r²SCAN gives TaMn2Pd9 [I4/mmm] a formation energy of -0.40 eV per atom.
r²SCAN+rVV10 gives tetragonal Li₂HgSnSe₄ [I-42m, No. 121] a density-of-states mass of the electrons of 0.17 mₑ, a density-of-states mass of the holes of 1.96 mₑ, an electrons' least distance to the next band, among the states near their edge of 1.97 eV, an electron mass in the lightest direction of 0.16 mₑ, an electron mass in the heaviest direction of 0.21 mₑ and a distance from the electrons' edge to the other spin's of 0.00 eV.